We ran r2SCAN+D4 on BaSrBiSbO6 (Cm) and found that its electron band mass is 0.39 m_0.
We ran TASK on Mg$_{2}$Hg$_{2}$Te$_{3}$Se (Cm) and found that its electron band mass is 0.18 m_0.
When NaK$_{2}$I$_{3}$ (P$\bar{3}$m1) is calculated with vdW-DF, the electron band mass is 0.32 m_0.
We ran DFT-LDA on LiAlS$_{2}$ (P6$_{3}$/mmc) and found that its electron band mass is 0.49 m_0.
When CsInSe (C2/m) is calculated with r²SCAN, the electron band mass is 0.61 m_0.
When BTeF (P3m1) is calculated with HSE06+D3(BJ) (remark: doubtful), the electron band mass is 0.35 m_0.
We ran r²SCAN on Cs$_{2}$ScLuS$_{4}$ (P$\bar{3}$m1) and found that its electron band mass is 0.63 m_0.
When Li2LaLuTe4 (P2/m) is calculated with r2SCAN+D3(BJ) (remark: doubtful), the electron band mass is 0.43 m_0.
When Hf$_{4}$Se$_{4}$TeS$_{3}$ (P3m1) is calculated with r2SCAN+D3(BJ), the electron band mass is 0.42 m_0.
We ran GGA-PBEsol on Al$_{2}$CO (I$\bar{4}$2d) and found that its electron band mass is 0.37 m_0.
When MgZnCdSnSe$_{4}$ (I$\bar{4}$) is calculated with GLLB-SC (remark: doubtful), the electron band mass is 0.71 m_0.
We ran r²SCAN on BaYAgS$_{2}$Te (Cmcm) and found that its electron band mass is 0.82 m_0.
We ran HSE on AgZnNO$_{4}$ (I$\bar{4}$) and found that its electron band mass is 0.43 m_0.
When SrGe$_{2}$Se$_{3}$ (P$\bar{3}$m1) is calculated with HSE, the electron band mass is 0.20 m_0.
When Mg$_{3}$CdZn$_{4}$Te$_{8}$ (P3m1) is calculated with r²SCAN, the electron band mass is 0.14 m_0.
We ran r2SCAN+D3(BJ) on Sb$_{3}$AlSe$_{2}$S$_{2}$Te$_{2}$ (Cm) and found that its electron band mass is 0.34 m_0.